DFT results

| formula | space group | system | method | result |
|---|---|---|---|---|
| HfTiFe2H2 | Amm2 | +0.8% biaxial strain in the (001) plane | DFT-PBE | maximum first-shell bond length around hafnium 2.363 Å; strain component in the direction normal to (001) -0.820 % |
| Hf2ZrTiN4 | No. 8 | +3% isotropic strain within the (001) plane | DFT (LDA) | maximum first-shell bond length around hafnium 2.275 Å; strain component in the direction normal to (001) -1.896 % |
| orthorhombic calcium hafnium oxide | No. 62 | +0.5% isotropic strain within the (100) plane | DFT (LDA) | maximum first-shell bond length around hafnium 2.067 Å; strain component in the direction normal to (100) -0.341 % |
| Hf2Ti2VN5 | No. 12 | +2% isotropic strain within the (001) plane | DFT-r2SCAN | maximum first-shell bond length around hafnium 2.269 Å; strain component in the direction normal to (001) -1.266 % |
| Hf4CN3 | No. 65 | +2% isotropic strain within the (100) plane | DFT-r2SCAN | maximum first-shell bond length around hafnium 2.354 Å; strain component in the direction normal to (100) -1.161 % |
| HfZr2CN2 | No. 44 | - | DFT-PBE | maximum first-shell bond length around hafnium 2.306 Å |
| Hf2ZrTiO8 | No. 25 | - | DFT-PBE | maximum first-shell bond length around hafnium 2.152 Å |
| HfMo2N3 | No. 12 | -1.6% [010] uniaxial strain | DFT-r2SCAN | maximum first-shell bond length around hafnium 2.272 Å; mean strain normal to the load axis 0.386 % |